Compound & Method & Remark & Result \\
\hline
a-IGTO (In:Ga:Sn = 66:26:8) & r2SCAN & a learned potential made the glass & static relative permittivity 15.3 \\
a-SiBCaON (36.3 at.% Si, 2.5 at.% B, 2.5 at.% Ca, 18.8 at.% O and 40 at.% N) & r2SCAN with HSE06's shift & a learned potential made the glass & calculated Tauc band gap 4.92 eV; refractive index (633 nm) 1.870 \\
a-B0.828N0.172:H (42 at.% H, 2.148 g/cm3) & r2SCAN & a learned potential made the glass & static relative permittivity 7.82 \\
amorphous niobium silicon oxide (Si/(Nb+Si) = 0.5) & r2SCAN & a learned potential made the glass & static relative permittivity 9.08 \\
a-Zr-Hf-Ge-O (cation ratio Zr:Hf:Ge = 41:37:22) & r2SCAN+rVV10 & a learned potential made the glass & mass per unit volume 6.681 g cm⁻³; modulus of elasticity in tension 129 GPa; avg. CN of cations 5.99; average bond length 2.065 Å; ΔE_f -3.25 eV per atom \\
amorphous silicon yttrium phosphorus barium oxide (Y/(Si+Y+P+Ba) = 0.23, P/(Si+Y+P+Ba) = 0.21, Ba/(Si+Y+P+Ba) = 0.06) & r2SCAN+rVV10 & a learned potential made the glass & mass per unit volume 3.247 g cm⁻³; modulus of elasticity in tension 67.5 GPa; avg. CN of cations 4.78; average bond length 1.931 Å; ΔE_f -3.09 eV per atom \\
amorphous indium zinc silicon oxide (Zn/(In+Zn+Si) = 0.18, Si/(In+Zn+Si) = 0.17) & r2SCAN with HSE06's shift & a learned potential made the glass & refractive index (633 nm) 1.992 \\
amorphous silicon magnesium barium oxide (Mg/(Si+Mg+Ba) = 0.32, Ba/(Si+Mg+Ba) = 0.12) & r2SCAN with HSE06's shift & a learned potential made the glass & calculated Tauc band gap 6.23 eV; refractive index (633 nm) 1.594 \\
a-ITZO (Zn:In:Sn = 46:30:24) & r2SCAN with HSE06's shift & a learned potential made the glass & refractive index (633 nm) 2.113 \\
amorphous lanthanum titanium niobium oxide (Ti/(La+Ti+Nb) = 0.19, Nb/(La+Ti+Nb) = 0.09) & r2SCAN with HSE06's shift & a learned potential made the glass & calculated Tauc band gap 4.69 eV; refractive index (633 nm) 2.128 \\
amorphous hafnium aluminum titanium oxide (Al/(Hf+Al+Ti) = 0.25, Ti/(Hf+Al+Ti) = 0.11) & r2SCAN+rVV10 & a learned potential made the glass & mass per unit volume 7.697 g cm⁻³; modulus of elasticity in tension 149 GPa; avg. CN of cations 5.95; average bond length 2.036 Å; ΔE_f -3.56 eV per atom \\
a-Te-As-Sb-Se (18 at.% As, 13 at.% Sb and 12.4 at.% Se, balance Te) & HSE06 & a learned potential made the glass & calculated band gap excluding tail states 1.28 eV \\
a-Zr-Hf-Ti-O (cation ratio Zr:Hf:Ti = 54:27:19) & r2SCAN with HSE06's shift & a learned potential made the glass & calculated Tauc band gap 4.34 eV; refractive index (633 nm) 2.197 \\
a-Te-Ge-Ga (40 at.% Ge and 16 at.% Ga, balance Te) & r2SCAN with HSE06's shift & a learned potential made the glass & refractive index (1550 nm) 4.525 \\
a-Se-As-Ge-S (27 at.% As, 13 at.% Ge and 8 at.% S, balance Se) & r2SCAN with HSE06's shift & a learned potential made the glass & refractive index (1550 nm) 2.651 \\
a-Sb-Se-Te (34 at.% Se and 13 at.% Te, balance Sb) & r2SCAN with HSE06's shift & a learned potential made the glass & refractive index (1550 nm) 4.530 \\
amorphous hafnium magnesium lanthanum oxide (Mg/(Hf+Mg+La) = 0.4, La/(Hf+Mg+La) = 0.05) & r2SCAN+rVV10 & a learned potential made the glass & mass per unit volume 7.316 g cm⁻³; modulus of elasticity in tension 130 GPa; avg. CN of cations 5.73; average bond length 2.097 Å; ΔE_f -3.46 eV per atom \\
amorphous zirconium lanthanum titanium silicon oxide (La/(Zr+La+Ti+Si) = 0.26, Ti/(Zr+La+Ti+Si) = 0.12, Si/(Zr+La+Ti+Si) = 0.11) & r2SCAN+rVV10 & a learned potential made the glass & mass per unit volume 5.199 g cm⁻³; modulus of elasticity in tension 101 GPa; avg. CN of cations 6.25; average bond length 2.196 Å; ΔE_f -3.59 eV per atom \\
amorphous titanium germanium tantalum oxide (Ge/(Ti+Ge+Ta) = 0.3, Ta/(Ti+Ge+Ta) = 0.09) & r2SCAN & a learned potential made the glass & static relative permittivity 18.5 \\
amorphous bismuth zirconium hafnium oxide (Zr/(Bi+Zr+Hf) = 0.35, Hf/(Bi+Zr+Hf) = 0.15) & r2SCAN with HSE06's shift & a learned potential made the glass & calculated Tauc band gap 3.41 eV; refractive index (633 nm) 2.332 \\
amorphous silicon tantalum oxide (Si0.79Ta0.21O2.105) & r2SCAN & a learned potential made the glass & formation energy E_f -2.925 eV per atom \\
amorphous Sb43S44Se13 & r2SCAN with HSE06's shift & a learned potential made the glass; this method failed a lab check: Tauc gap, between like materials & calculated Tauc band gap 1.45 eV \\
a-HfON (34.2 at.% Hf, 60.5 at.% O and 5.3 at.% N) & r2SCAN+rVV10 & a learned potential made the glass & mass per unit volume 9.688 g cm⁻³; modulus of elasticity in tension 162 GPa; avg. CN of cations 6.39; average bond length 2.113 Å; ΔE_f -3.56 eV per atom \\
a-AlZrYLaON (25.4 at.% Al, 11.2 at.% Zr, 4.3 at.% Y, 2.2 at.% La, 30.8 at.% O and 26.2 at.% N) & r2SCAN+rVV10 & a learned potential made the glass & mass per unit volume 4.271 g cm⁻³; modulus of elasticity in tension 143 GPa; avg. CN of cations 4.83; average bond length 2.042 Å; ΔE_f -2.48 eV per atom \\
a-Te-Si-As (33 at.% Si and 9 at.% As, balance Te) & r2SCAN+rVV10 & a learned potential made the glass & mass per unit volume 4.377 g cm⁻³; modulus of elasticity in tension 18.7 GPa; CN_avg 2.77; average bond length 2.527 Å; ΔE_f 0.0333 eV per atom \\
amorphous tantalum lead oxide (Ta0.81Pb0.19O2.215) & r2SCAN with HSE06's shift & a learned potential made the glass & calculated Tauc band gap 4.38 eV; refractive index (633 nm) 2.140 \\
amorphous aluminum titanium oxide (Al0.78Ti0.22O1.61) & r2SCAN with HSE06's shift & a learned potential made the glass & calculated Tauc band gap 4.45 eV; refractive index (633 nm) 1.852 \\
a-Al-Y-O (cation ratio Al:Y = 74:26) & r2SCAN+rVV10 & a learned potential made the glass & mass per unit volume 3.845 g cm⁻³; modulus of elasticity in tension 139 GPa; avg. CN of cations 5.09; average bond length 1.980 Å; ΔE_f -3.40 eV per atom \\
amorphous Si64Al26B10 oxynitride with 35% N & r2SCAN & a learned potential made the glass & static relative permittivity 6.40 \\
a-ITZO (In:Zn:Sn = 44:37:19) & r2SCAN & a learned potential made the glass & static relative permittivity 14.9 \\
Ni-B metallic glass (19 at.% B, balance Ni) & r2SCAN & a learned potential made the glass & mass per unit volume 8.480 g cm⁻³; CN_avg 11.9; average bond length 2.379 Å; ΔE_f -0.0373 eV per atom \\
amorphous Hf64Si27Zr9 oxynitride with 6% N & r2SCAN with HSE06's shift & a learned potential made the glass & calculated Tauc band gap 5.09 eV; refractive index (633 nm) 1.970 \\